Calculations on a single gas-phase pair of neutral Rh and Hg atoms (different orbitals for different spins, lowest state found) with scalar-relativistic ωB97M-V (remark: unlike r2SCAN's) yield a number of excess majority-spin electrons at a distance of 0.45 Å of 3, a number of excess majority-spin electrons at a distance of 1.1 Å of 3 and a number of excess majority-spin electrons at a distance of 2.6 Å of 1.

With scalar-relativistic LDA, we obtain for an isolated pair of neutral Be and Ni atoms (lowest electronic state found, spin-unrestricted) (remark: unlike r2SCAN's) a number of excess majority-spin electrons at a distance of 0.2 Å of 0.00, a number of excess majority-spin electrons at a distance of 0.25 Å of 0.00, a number of excess majority-spin electrons at a distance of 0.3 Å of 0.00, a number of excess majority-spin electrons at a distance of 0.35 Å of 0.00, a number of excess majority-spin electrons at a distance of 0.4 Å of 0.00 and a number of excess majority-spin electrons at a distance of 0.45 Å of 0.00.

With scalar-relativistic CCSD(T), we obtain for a single gas-phase pair of neutral Cs and La atoms (different orbitals for different spins, lowest state found) (remark: less sure, as one determinant describes the pair poorly; unlike r2SCAN's) a number of excess majority-spin electrons at a distance of 2.8 Å of 2.

With scalar-relativistic r2SCAN, we obtain for a single gas-phase pair of neutral Nb and Ag atoms (different orbitals for different spins, lowest state found) (remark: spin-contaminated, so the true ground state's may differ) a number of excess majority-spin electrons at a distance of 0.45 Å of 2.

Calculations on a single gas-phase pair of neutral P and Br atoms (different orbitals for different spins, lowest state found) with scalar-relativistic r2SCAN yield a number of excess majority-spin electrons at a distance of 0.5 Å of 4, a number of excess majority-spin electrons at a distance of 0.6 Å of 4, a number of excess majority-spin electrons at a distance of 0.7 Å of 2, a number of excess majority-spin electrons at a distance of 0.8 Å of 2, a number of excess majority-spin electrons at a distance of 0.9 Å of 2 and a number of excess majority-spin electrons at a distance of 1 Å of 2.

Calculations on an isolated pair of neutral V and As atoms (lowest electronic state found, spin-unrestricted) with scalar-relativistic r2SCAN yield a number of excess majority-spin electrons at a distance of 0.25 Å of 0.00, a number of excess majority-spin electrons at a distance of 0.3 Å of 0.00, a number of excess majority-spin electrons at a distance of 0.35 Å of 0.00, a number of excess majority-spin electrons at a distance of 0.4 Å of 0.00, a number of excess majority-spin electrons at a distance of 0.45 Å of 0.00 and a number of excess majority-spin electrons at a distance of 0.5 Å of 0.00.

Calculations on a single gas-phase pair of neutral Rb and Ru atoms (different orbitals for different spins, lowest state found) with scalar-relativistic Hartree-Fock (remark: unlike r2SCAN's) yield a number of excess majority-spin electrons at a distance of 0.35 Å of 3 and a number of excess majority-spin electrons at a distance of 2 Å of 3.

Calculations on a single gas-phase pair of neutral Cu and Ba atoms (different orbitals for different spins, lowest state found) with scalar-relativistic ωB97M-V (remark: unlike r2SCAN's) yield a number of excess majority-spin electrons at a distance of 0.7 Å of 1.

Calculations on an isolated pair of neutral K and Kr atoms (lowest electronic state found, spin-unrestricted) with scalar-relativistic r2SCAN yield a number of excess majority-spin electrons at a distance of 0.25 Å of 1, a number of excess majority-spin electrons at a distance of 0.3 Å of 1, a number of excess majority-spin electrons at a distance of 0.35 Å of 1, a number of excess majority-spin electrons at a distance of 0.4 Å of 1, a number of excess majority-spin electrons at a distance of 0.45 Å of 1 and a number of excess majority-spin electrons at a distance of 0.5 Å of 1.

Calculations on a single gas-phase pair of neutral V and Rb atoms (different orbitals for different spins, lowest state found) with scalar-relativistic r2SCAN yield a number of excess majority-spin electrons at a distance of 2 Å of 6, a number of excess majority-spin electrons at a distance of 2.2 Å of 6, a number of excess majority-spin electrons at a distance of 2.4 Å of 6, a number of excess majority-spin electrons at a distance of 2.6 Å of 4 and a number of excess majority-spin electrons at a distance of 2.8 Å of 4.

Calculations on a single gas-phase pair of neutral Y and Re atoms (different orbitals for different spins, lowest state found) with scalar-relativistic MP2 (remark: less sure, as one determinant describes the pair poorly; unlike r2SCAN's) yield a number of excess majority-spin electrons at a distance of 2 Å of 0.00.

Calculations on a single gas-phase pair of neutral Li and Au atoms (different orbitals for different spins, lowest state found) with scalar-relativistic PBE0 (remark: unlike r2SCAN's) yield a number of excess majority-spin electrons at a distance of 0.3 Å of 0.00.

Calculations on an isolated pair of neutral Nb and Re atoms (lowest electronic state found, spin-unrestricted) with scalar-relativistic Hartree-Fock (remark: unlike r2SCAN's) yield a number of excess majority-spin electrons at a distance of 0.4 Å of 4.

Calculations on a single gas-phase pair of neutral He and Ti atoms (different orbitals for different spins, lowest state found) with scalar-relativistic CCSD(T) (remark: unlike r2SCAN's) yield a number of excess majority-spin electrons at a distance of 0.25 Å of 2, a number of excess majority-spin electrons at a distance of 0.3 Å of 2, a number of excess majority-spin electrons at a distance of 0.35 Å of 2, a number of excess majority-spin electrons at a distance of 1.1 Å of 2, a number of excess majority-spin electrons at a distance of 1.2 Å of 2 and a number of excess majority-spin electrons at a distance of 1.3 Å of 2.

With scalar-relativistic r2SCAN, we obtain for a single gas-phase pair of neutral Sr and Te atoms (different orbitals for different spins, lowest state found) (remark: spin-contaminated, so the true ground state's may differ) a number of excess majority-spin electrons at a distance of 0.45 Å of 0.00.

Calculations on a single gas-phase pair of neutral P and Y atoms (different orbitals for different spins, lowest state found) with scalar-relativistic PBE0 (remark: unlike r2SCAN's) yield a number of excess majority-spin electrons at a distance of 1.3 Å of 0.00 and a number of excess majority-spin electrons at a distance of 1.4 Å of 0.00.